DFT results

With r²SCAN, we obtain for the (110) surface of HfTaB2 (space group P4/mmm) (7.0 Å film) a work function of 5.05 eV. With r²SCAN, we obtain for a (100) slab of Sn2CGe (space group Pmn2_1, #31) (7.8 Å film) a γ_surf of 0.92 J/m^2. Calculations on a (10-11) slab of heazlewoodite (Ni3S2) (8.1 Å film) with PBE yield a work function of 4.63 eV. Calculations on a (001) slab of alpha-cristobalite SiO2 (8.7 Å film) with r2SCAN+D3(BJ) yield an IP of 8.45 eV. Experimentally, SiO2 (amorphous) has an ionisation energy of 9.4 eV. With HSE06, we obtain for a (110) slab of TiSnS4 (titanium tin sulfide) (space group Imma, #74) (10.2 Å film) an electron affinity (EA) of 5.18 eV. Calculations on a (100) slab of ε-Cu3Sn (space group Pmmn, #59) (6.3 Å film) with LDA yield a γ_surf of 1.21 J/m^2. With PBEsol, we obtain for BaSrZrRuO6 (space group Pmmm, #47) (remark: doubtful) a net spin moment of 0.10 μ_B/atom. With PBE, we obtain for As substituting for Si (As_{Si}) in C54 TiSi2 (under +1% of biaxial strain in the (001) plane, 1 in 24) a lattice parameter a of 4.854 Å, a length of lattice vector b of 8.350 Å, a lattice parameter c of 8.550 Å, an avg. dopant–NN distance (10 neighbors) of 2.727 Å and a change in cell volume per atom of 0.077 %. With PBE, we obtain for Pb substituting for Ge (Pb_{Ge}) (4-fold site) in CaBe2Ge2 (calcium beryllium germanide) (space group Cmme, #67) (1 in 12) a substitution energy E_sub of 1.41 eV. Calculations on Ta substituting for Nb in Nb2MoSi6 (space group C222) (12.5% Ta) with r²SCAN yield a lattice parameter a of 4.712 Å, a length of lattice vector b of 8.248 Å, a lattice parameter c of 6.537 Å, an avg. dopant–NN distance (10 neighbors) of 2.683 Å and a change in cell volume per atom of -0.081 %. With PET-OMat-S (machine-learned potential), we obtain for a neutral vacant S site (Va_{S}) (next to 1 Fe, 2 Ni and 1 Sb) in FeNiSb2S2 (space group Pm, #6) (24-atom cell, from the pure elements) a formation energy E_f of 2.12 eV. Calculations on a (001) slab of Pb2P2S7 (space group C2, #5) (21.8 Å film) with HSE06@PBE yield an IP of 6.30 eV. Calculations on a two-dimensional crystal of Hf2ZrS6 (hafnium zirconium sulfide) (space group P-31m, #162) (1 layer) with HSE06@PBE yield a computed direct gap E_g,dir of 2.747 eV. Calculations on a two-dimensional crystal of ordered W0.5Mo0.5SSe (space group Pm, #6) (2 layers) with LDA (remark: doubtful) yield an IP of 4.70 eV. With PBEsol, we obtain for a (100) slab of BaNbMnAs2 (barium niobium manganese arsenide) (space group I-4m2, #119) (4.0 Å film) a mean NN distance of 2.603 Å, an extent of the slab's atomic coordinates along the surface normal of 3.309 Å and a separation of the closest pair of atoms of 2.408 Å. Calculations on Sc3AlGa4S12 (space group R3) with LDA (remark: doubtful: it includes the strain energy of another functional's geometry) yield an E_form of -1.19 eV/atom. Calculations on a (11-20) slab of Al2CTe (space group R3m, #160) (5.4 Å film) with PBE (remark: doubtful: it includes the strain energy of another functional's geometry) yield a γ_surf of 0.65 J/m^2. With PBEsol, we obtain for the (010) surface of CaSn (space group Cmcm) (17.2 Å film) a work function of 2.60 eV. With HSE06, we obtain for a two-dimensional crystal of GeSb2Te4 (space group R3m, #160) (1 layer) (remark: doubtful) an IP of 4.83 eV. Calculations on a neutral vacant Ge site (Va_{Ge}) (site 1 of 2) in ordered Si0.25Ge0.75O2 (space group Immm, #71) (36-atom cell, from the pure elements) with WC (remark: doubtful: it includes the strain energy of another functional's geometry) yield a formation energy E_f of 10.55 eV. Calculations on F substituting for O (F_{O}) (site 1 of 2) in YSi2NbO8 (space group I-4, #82) (1 in 16) with AM05 (remark: doubtful: it includes the strain energy of another functional's geometry) yield a substitution energy E_sub of 0.32 eV. With PBEsol, we obtain for Na5ReO6 (space group C2/m) an average distance d_avg from Na to the 4 nearest atoms of 2.321 Å. With MACE-MPA-0 (machine-learned potential), we obtain for the (11-20) surface of BaHfO2 (space group R3m) (5.6 Å film) a γ_surf of 0.06 J/m^2. With SevenNet-0 (machine-learned potential), we obtain for Ru3Co2NiAl6 (space group P-3m1) a C44 of 44.78 GPa, a polycrystalline Poisson's ratio ν (Hill average) of 0.378, an isotropic aggregate V_P of 6.176 km/s, a transverse acoustic velocity v_T in polycrystalline form of 2.735 km/s and a Debye temperature from elastic wave velocities of 393.9 K.